Calculated properties

According to PBE, BaPO3 (space group P21/c, #14) (+1.5% [100] uniaxial strain) has a cell volume per atom of 18.0 Å3/atom.
At the PBE level, TaNb3Co8 (space group R3m) (+1.6% uniaxial strain along [0001], other dimensions held) (remark: doubtful) shows a net spin moment of 0.16 μ_B/atom.
According to PBE, Mg2Zn2S2SeTe (space group P1, #1) (under biaxial strain of -3% in the (001) plane, other dimensions fixed) has a conduction-band effective mass of 0.20 m_e.
According to PBEsol, CoCu2 (space group P-3m1, #164) has a c-axis unscreened plasma energy of 6.395 eV, a directionally averaged resistivity–mean free path product of 6.680 10⁻¹⁶ Ω m², an in-plane ρλ product of 6.144 10⁻¹⁶ Ω m² and a ρ_0 × λ (∥ c) of 8.093 10⁻¹⁶ Ω m².
According to r²SCAN, YbGeP2 (space group P3m1, #156) has an electronic DOS in a window of about ±0.2 eV centered on the Fermi energy of 0.375 states/eV per atom and an average Fermi velocity of 2.867 10⁵ m/s.
At the LDA level, an atomically thin sheet of Sn2SSe3 shows a theoretical energy gap of 0.68 eV.
At the PBEsol level, Re3Pd5 (space group Pmm2, #25) shows a D_calc of 15.75 g/cm³, an average nearest-neighbor distance of 2.692 Å, a lattice parameter a of 2.719 Å, a lattice constant b of 4.436 Å, a c lattice constant of 9.537 Å and a mean bond length between the Pd site and its 12 nearest neighbours of 2.733 Å.
At the PBEsol level, MnInO3 (space group R3m) (remark: not the ground state) shows a net spin moment of 0.74 μ_B/atom.
At the PBEsol level, Ba2TiVO6 (space group P4/mmm, #123) (ε = +3% along [001], all other strain components zero) shows a net spin moment of 0.08 μ_B/atom.
According to AM05, Zr4V4W3Re (space group C2/m) (+2% uniaxial strain along [100]) (remark: doubtful) has an electronic DOS in a window of about ±0.4 eV centered on the Fermi energy of 0.927 states/eV per atom.
At the PBE level, SnGeSi (space group Cm, #8) (+1.6% biaxial strain parallel to (100)) shows a cell volume per atom of 26.9 Å3/atom.
At the LDA level, CsCl-type LiAu (space group Pm-3m) shows an electronic DOS in a window of about ±0.2 eV centered on the Fermi energy of 0.244 states/eV per atom and an average Fermi velocity of 11.27 10⁵ m/s.
At the r²SCAN level, LaPd2Ge2 (space group I4/mmm, #139) (under 8 GPa pressure) (remark: doubtful) shows a c lattice constant of 9.968 Å. In experiments on LaPd2Ge2 (CeAl2Ga2 type, I4/mmm) at ambient pressure, a = 4.338, c = 10.063 Å.
According to PET-OMat-S (machine-learned potential), HfTi4N5 (space group I4/m) (-2.4% uniaxial strain along [100]) has a strain-induced change in total energy of 8.040 meV per atom and a σ (uniaxial, tension positive) of -10.92 GPa.
At the PBEsol level, Hf2CuAl3 (space group Cm, #8) (-1% biaxial strain parallel to (001)) shows a cell volume per atom of 16.4 Å3/atom.
At the r²SCAN level, Ba3ZrTi2O9 (space group P4/mmm) shows a cell volume per atom of 13.5 Å3/atom.
At the PET-OMAD-S+D3(BJ) (machine-learned potential) level, CdPSe3 (space group R-3, #148) (-1% biaxial strain parallel to (0001)) shows a cell volume per atom of 22.2 Å3/atom.
At the GFN1-xTB (tight binding) level, In4P2AsBi (space group R3m) (remark: without LO-TO splitting) shows a top zone-centre optical mode of 319 1/cm.
At the PBEsol level, ZnN2H4Se (space group P21) shows a mean bond length between the Se site and its 6 nearest neighbours of 2.514 Å.
At the PBEsol level, TlCu2TaS4 (space group Ama2, #40) (under biaxial strain of +2.4% in the (001) plane, other dimensions fixed) shows a strain-induced change in total energy of 2.085 meV per atom and an average in-plane normal stress (+ tensile, − compressive) of 0.680 GPa.
According to PBE+U, BaSrVO4 (space group Pna21, #33) has a net spin moment of 0.14 μ_B/atom.
At the rSCAN level, BP (space group Fmm2, #42) shows an electronic DOS in a window of about ±0.2 eV centered on the Fermi energy of 0.020 states/eV per atom.
At the PBEsol level, MgGeN2 (space group R3m, #160) (+1.5% biaxial strain parallel to (0001)) shows a strain-induced change in total energy of 5.356 meV per atom and an average in-plane normal stress (+ tensile, − compressive) of 4.723 GPa.
According to LDA, cubic BaCl2 (+1.5% [001] uniaxial strain) has a reciprocal of the direction-averaged inverse hole effective mass of 1.044 m_e, a strain-induced change in total energy of 0.924 meV per atom and a σ (uniaxial, tension positive) of 0.676 GPa.
At the PET-OMat-S (machine-learned potential) level, Sn2SSe (space group Pmm2) shows a cell volume per atom of 26.8 Å3/atom.
At the revPBE level, NaLiClI (space group P4/mmm, #123) shows a cell volume per atom of 27.8 Å3/atom.
At the PBE+D3(BJ) level, Sn3ZnO4 (space group Pmm2, #25) (-1.5% biaxial strain parallel to (001)) shows a theoretical minimum direct band gap of 1.601 eV.
According to SevenNet-l3i5 (machine-learned potential), FeCo3B2 (space group Fmm2) has a G_Hill of 101.7 GPa and a Young's modulus (Voigt–Reuss–Hill average) of 267.3 GPa.
According to r2SCAN+rVV10, CaFeSi2O6 (space group C2/c) has a largest on-site spin moment of 3.681 Bohr magnetons.
At the PBEsol level, Zn2SnSiO6 (space group R3) (on the lattice of Zn2SnGeO6) shows an average nearest-neighbor distance of 1.901 Å and a mean bond length between the Si site and its 6 nearest neighbours of 1.846 Å.
According to PBEsol, Ni2Cu3Al2 (space group R3m, #160) (-1% biaxial strain parallel to (0001)) (remark: doubtful) has an average in-plane normal stress (+ tensile, − compressive) of -3.180 GPa.
At the PBE level, IrCo (space group Pm, #6) (under biaxial strain of -3% in the (010) plane, other dimensions fixed) shows an average nearest-neighbor distance of 2.479 Å, a minimum distance from Co to its nearest neighbors of 2.446 Å and a maximum first-shell bond length around cobalt of 2.667 Å.